Crystal & System & Theory & Remark & Result \\
\hline
aqueous conversion of [LaCl2(H2O)7]⁺ (capped square antiprismatic, singlet) to [LaCl2(H2O)5]⁺ (capped trigonal prismatic, singlet) & balanced by liquid water & LC-ωPBE-D3(BJ)/SMD//B3LYP-D4 with no outer waters & not checked against measurements & ΔG° at 25 °C -3.1 kJ mol⁻¹ \\
bare Cu(111) surface & reaction C5HF6O2* + H2 → Hhfac + H* at a full inhibitor layer of hexafluoroacetylacetone (enol) (bound by Hhfac → C5HO2F6* + ½ H2; 2.7 per nm²), 1.48 nm² cell & rev-vdW-DF2//r2SCAN+rVV10 & r2SCAN+rVV10 missed its lab check on layers' densities and losses & energy of the adsorbed products relative to the separated reactants -0.41 eV; net reaction energy with reactants and products at infinite separation 0.22 eV; energy of the separated products relative to the separated reactants, with surface annealing 0.16 eV; desorption energy of the gaseous by-product 0.62 eV \\
clean AlN(10$\bar{1}$0) slab & C atom (in C3H7O; bonded to 3 H and C; C-C 1.52 Å) of reacted iPrOH (split into C3H7O (on Al) and H (on N)), coverage 1.08 per nm² & PBEsol ΔSCF on r2SCAN+rVV10 geometries & its lab check passed, but had no case like this; other products may be lower & E$_{B}$(C 1s) (adsorbate-free surface E$_{vac}$ = 0, calibrated to one experimental line) 289.52 eV \\
reaction Co(Me-amd)* → Co* + Me-amd* on Al/Co-terminated CoAl(110) & Me-amd: N,N'-dimethylacetamidinate & rev-vdW-DF2 & this method missed its lab check; the program warned about an electronic state & activation barrier relative to the adsorbed reactant 0.22 eV \\
gaseous MoBr2(CO) & name: dibromo(carbonyl)molybdenum & ωB97M-V//ωB97X-D3(BJ) & not checked against measurements & vertical IE 8.57 eV; adiabatic ionization energy 8.12 eV; vertical EA 2.21 eV; EA_adiab 2.48 eV; vertical detachment energy of the anion 2.80 eV \\
CoO⁻ formation through loss of neutral OH in DEA to gaseous CoO(OH) & - & PBE0-D3(BJ)//ωB97X-D3(BJ) & not checked against measurements; a ground state's spin is unsure & thermodynamic threshold energy at 0 K 2.36 eV \\
a-InGaZnO$_{4}$ & O vacancy holding one H (charge 0; as H on metal; the missing O was bonded to 1 In, 1 Ga and 1 Zn; nearest metals Ga at 1.6 Å, In at 1.8 Å, Ga at 2.6 Å, Ga at 3.5 Å and Ga at 3.6 Å) & LAK on r2SCAN geometries & not checked against measurements; a learned potential made the glass; the structure isn't a minimum in HSE06; this form is never the stable one in HSE06 & RMS field spread σ$_{B}$ of the whole In, Ga and H EPR hyperfine pattern about its center of gravity 218.5 mT; standard deviation of the full EPR spectrum due to In, Ga and H hyperfine splittings excluding the largest-contributing nucleus 11.9 mT; normalized participation ratio of the spin density (~170-atom cell) 0.047 \\
solid Mo(C4H6F3O)4O (C4H6F3O has SMILES CC(C)([O-])C(F)(F)F) & molecular crystal, space group P-1, hypothetical packing copied from the W analogue & r2SCAN+rVV10//rev-vdW-DF2 & the same calculation in rev-vdW-DF2 missed its lab check on differences between like compounds; melting and decomposition are ignored; a very soft mode may overstate the entropy and pressure & log10 of the vapor pressure in Pa at 25 °C -6.4; log10 of the vapor pressure in Pa at 75 °C -3.0; log10 of the vapor pressure in Pa at 125 °C -0.4; log10 of the vapor pressure in Pa at 175 °C 1.6; subl. temp. (VP = 1 mmHg) 464 K \\